Computed values

Within r2SCAN meta-GGA, Hf<sub>4</sub>CP<sub>2</sub>N (space group P-3m1, trigonal) is found to have an elastic stiffness C11 of 337 GPa, an elastic stiffness C12 of 99.8 GPa, an elastic stiffness C13 of 128 GPa, an elastic stiffness C33 of 392 GPa, an elastic stiffness C44 of 171 GPa and an elastic stiffness C14 of -0.3 GPa.
Within r2SCAN meta-GGA, Y2Ir4CuP3 (space group P-4m2) is found to have an elastic stiffness C11 of 283 GPa, an elastic stiffness C12 of 157 GPa, an elastic stiffness C13 of 158 GPa, an elastic stiffness C33 of 309 GPa, an elastic stiffness C44 of 67.5 GPa and an elastic stiffness C66 of 94.0 GPa.
Ta<sub>2</sub>Ni<sub>3</sub>Rh<sub>3</sub> (space group Pmmm, orthorhombic) was studied in r2SCAN meta-GGA, where its elastic stiffness C44 equals 159 GPa, its elastic stiffness C55 equals 149 GPa and its elastic stiffness C66 equals 166 GPa.
Within r2SCAN meta-GGA, Ca5Mg4Al (space group P4/mmm) is found to have an elastic stiffness C11 of 39.0 GPa, an elastic stiffness C12 of 22.5 GPa, an elastic stiffness C13 of 24.8 GPa, an elastic stiffness C33 of 36.0 GPa, an elastic stiffness C44 of 33.0 GPa and an elastic stiffness C66 of 29.6 GPa.
Within r2SCAN meta-GGA, Pd2PtAs (space group Cmcm) is found to have an elastic stiffness C44 of 25.2 GPa, an elastic stiffness C55 of 41.4 GPa and an elastic stiffness C66 of 28.2 GPa.
Pd<sub>12</sub>AuIn<sub>3</sub> (space group P4/mmm, tetragonal) was studied in r2SCAN meta-GGA, where its elastic stiffness C11 equals 191 GPa, its elastic stiffness C12 equals 149 GPa, its elastic stiffness C13 equals 153 GPa, its elastic stiffness C33 equals 191 GPa, its elastic stiffness C44 equals 73.0 GPa and its elastic stiffness C66 equals 65.8 GPa.
Within r2SCAN meta-GGA, SrGaIrO5 (space group C2/c) (remark: elastically unstable) is found to have an elastic stiffness C11 of 172 GPa, an elastic stiffness C12 of 76.5 GPa, an elastic stiffness C13 of 67.7 GPa, an elastic stiffness C22 of 250 GPa, an elastic stiffness C23 of 93.8 GPa and an elastic stiffness C33 of 205 GPa.
CrSc$_{2}$TeO$_{8}$ (space group Cmmm) was studied in r2SCAN meta-GGA, where its elastic stiffness C44 equals 50.1 GPa, its elastic stiffness C55 equals 151 GPa and its elastic stiffness C66 equals 41.1 GPa.
Within r2SCAN meta-GGA, K<sub>3</sub>Mg<sub>20</sub>In<sub>14</sub> (space group Pm-3m, cubic) is found to have an elastic stiffness C11 of 75.2 GPa, an elastic stiffness C12 of 23.9 GPa and an elastic stiffness C44 of 27.4 GPa.
BiInS<sub>2</sub> (space group P2<sub>1</sub>/m, monoclinic) was studied in r²SCAN+rVV10, where its elastic stiffness C11 equals 72.9 GPa, its elastic stiffness C12 equals 31.9 GPa, its elastic stiffness C13 equals 20.9 GPa, its elastic stiffness C22 equals 84.5 GPa, its elastic stiffness C23 equals 23.5 GPa and its elastic stiffness C33 equals 152 GPa.
Within r²SCAN+U, BaFeCr<sub>2</sub>O<sub>8</sub> (space group P-1, triclinic) is found to have an elastic stiffness C24 of -9.4 GPa, an elastic stiffness C25 of 2.2 GPa, an elastic stiffness C26 of -0.2 GPa, an elastic stiffness C34 of -3.1 GPa, an elastic stiffness C35 of 1.4 GPa and an elastic stiffness C36 of -1.1 GPa.
ZrNiSi<sub>2</sub> (space group Cmcm, orthorhombic) was studied in r2SCAN meta-GGA, where its elastic stiffness C44 equals 73.9 GPa, its elastic stiffness C55 equals 104 GPa and its elastic stiffness C66 equals 91.5 GPa.
Within r2SCAN meta-GGA, Sr<sub>3</sub>Pd<sub>3</sub>In (space group Cmcm, orthorhombic) is found to have an elastic stiffness C11 of 85.3 GPa, an elastic stiffness C12 of 40.2 GPa, an elastic stiffness C13 of 42.3 GPa, an elastic stiffness C22 of 61.2 GPa, an elastic stiffness C23 of 34.2 GPa and an elastic stiffness C33 of 69.7 GPa.
Within r2SCAN meta-GGA, PtAgZn<sub>4</sub> (space group C2/m, monoclinic) is found to have an elastic stiffness C11 of 191 GPa, an elastic stiffness C12 of 93.6 GPa, an elastic stiffness C13 of 94.5 GPa, an elastic stiffness C22 of 175 GPa, an elastic stiffness C23 of 110 GPa and an elastic stiffness C33 of 167 GPa.
HfV<sub>3</sub>Ga<sub>2</sub>N<sub>2</sub> (space group P3m1, trigonal) was studied in r2SCAN meta-GGA, where its elastic stiffness C11 equals 287 GPa, its elastic stiffness C12 equals 68.2 GPa, its elastic stiffness C13 equals 111 GPa, its elastic stiffness C33 equals 259 GPa, its elastic stiffness C44 equals 129 GPa and its elastic stiffness C14 equals -2.0 GPa.
In<sub>2</sub>F<sub>3</sub> (space group C2/m, monoclinic) was studied in r2SCAN meta-GGA, where its elastic stiffness C44 equals 17.8 GPa, its elastic stiffness C55 equals 17.1 GPa, its elastic stiffness C66 equals 16.8 GPa, its elastic stiffness C15 equals -5.0 GPa, its elastic stiffness C25 equals -7.6 GPa and its elastic stiffness C35 equals -7.9 GPa.
Ba<sub>2</sub>SrPt<sub>7</sub>B<sub>2</sub> (space group R-3m, rhombohedral) was studied in r2SCAN meta-GGA, where its elastic stiffness C11 equals 225 GPa, its elastic stiffness C12 equals 91.1 GPa, its elastic stiffness C13 equals 82.1 GPa, its elastic stiffness C33 equals 193 GPa, its elastic stiffness C44 equals 39.4 GPa and its elastic stiffness C14 equals 5.7 GPa.
Sc<sub>6</sub>GeTe<sub>5</sub> (space group C2/m, monoclinic) was studied in r2SCAN meta-GGA, where its elastic stiffness C46 equals 12.6 GPa.
Within r²SCAN+rVV10, C<sub>26</sub>H<sub>16</sub>N<sub>4</sub>O<sub>4</sub> (space group P-1, triclinic) is found to have an elastic stiffness C11 of 21.3 GPa, an elastic stiffness C12 of 13.4 GPa, an elastic stiffness C13 of 15.1 GPa, an elastic stiffness C22 of 20.4 GPa, an elastic stiffness C23 of 10.3 GPa and an elastic stiffness C33 of 34.5 GPa.
CAs<sub>2</sub>O<sub>5</sub> (space group P1, triclinic) was studied in r²SCAN+rVV10, where its elastic stiffness C44 equals 28.8 GPa, its elastic stiffness C55 equals 23.6 GPa, its elastic stiffness C66 equals 27.6 GPa, its elastic stiffness C14 equals 6.4 GPa, its elastic stiffness C15 equals 7.1 GPa and its elastic stiffness C16 equals 11.0 GPa.
SrAu<sub>2</sub>Ga<sub>5</sub> (space group C2/m, monoclinic) was studied in r2SCAN meta-GGA, where its elastic stiffness C46 equals -10.7 GPa.
Within r2SCAN meta-GGA, zirconium ruthenium phosphide (space group Pnma, orthorhombic) is found to have an elastic stiffness C11 of 351 GPa, an elastic stiffness C12 of 156 GPa, an elastic stiffness C13 of 137 GPa, an elastic stiffness C22 of 339 GPa, an elastic stiffness C23 of 168 GPa and an elastic stiffness C33 of 378 GPa.
ZrPd<sub>5</sub> (space group Cmmm, orthorhombic) was studied in r2SCAN meta-GGA, where its elastic stiffness C44 equals 92.9 GPa, its elastic stiffness C55 equals 88.3 GPa and its elastic stiffness C66 equals 92.8 GPa.
Within r2SCAN meta-GGA, Ca<sub>2</sub>Ag<sub>3</sub>Au<sub>2</sub> (space group C2/m, monoclinic) is found to have an elastic stiffness C44 of 37.7 GPa, an elastic stiffness C55 of 19.6 GPa, an elastic stiffness C66 of 25.8 GPa, an elastic stiffness C15 of 0.5 GPa, an elastic stiffness C25 of 13.7 GPa and an elastic stiffness C35 of -1.9 GPa.
LaY<sub>2</sub>N<sub>3</sub> (space group C2/m, monoclinic) was studied in r2SCAN meta-GGA, where its elastic stiffness C46 equals -2.4 GPa.
Ba<sub>7</sub>Sc(BO<sub>3</sub>)<sub>6</sub> (space group R-3, rhombohedral) was studied in r2SCAN meta-GGA, where its elastic stiffness C11 equals 87.9 GPa, its elastic stiffness C12 equals 33.6 GPa, its elastic stiffness C13 equals 50.8 GPa, its elastic stiffness C33 equals 127 GPa, its elastic stiffness C44 equals 28.6 GPa and its elastic stiffness C14 equals -4.2 GPa.
Within r2SCAN meta-GGA, Nb<sub>4</sub>B<sub>3</sub>C<sub>2</sub> (space group Cmcm, orthorhombic) is found to have an elastic stiffness C11 of 529 GPa, an elastic stiffness C12 of 162 GPa, an elastic stiffness C13 of 183 GPa, an elastic stiffness C22 of 581 GPa, an elastic stiffness C23 of 138 GPa and an elastic stiffness C33 of 577 GPa.
PtIrS<sub>4</sub> (space group C2/m, monoclinic) was studied in r²SCAN+rVV10, where its elastic stiffness C11 equals 97.1 GPa, its elastic stiffness C12 equals 38.2 GPa, its elastic stiffness C13 equals 58.1 GPa, its elastic stiffness C22 equals 223 GPa, its elastic stiffness C23 equals 78.8 GPa and its elastic stiffness C33 equals 143 GPa.
Within r2SCAN meta-GGA, ScZr<sub>2</sub>Cu<sub>3</sub> (space group P4/mmm, tetragonal) is found to have an elastic stiffness C11 of 159 GPa, an elastic stiffness C12 of 83.7 GPa, an elastic stiffness C13 of 95.7 GPa, an elastic stiffness C33 of 152 GPa, an elastic stiffness C44 of 48.6 GPa and an elastic stiffness C66 of 45.5 GPa.
Within r²SCAN+rVV10, C8H8Br4 (space group P21/c) is found to have an elastic stiffness C46 of -1.2 GPa.
Within r²SCAN+rVV10, Sn<sub>3</sub>Sb<sub>4</sub> (space group P-43m, cubic) is found to have an elastic stiffness C11 of 52.4 GPa, an elastic stiffness C12 of 25.7 GPa and an elastic stiffness C44 of 22.4 GPa.
Within r2SCAN meta-GGA, MnPd6Ga2 (space group C2/m) is found to have an elastic stiffness C44 of 42.2 GPa, an elastic stiffness C55 of 28.6 GPa, an elastic stiffness C66 of 65.1 GPa, an elastic stiffness C15 of 24.9 GPa, an elastic stiffness C25 of -0.7 GPa and an elastic stiffness C35 of -28.6 GPa.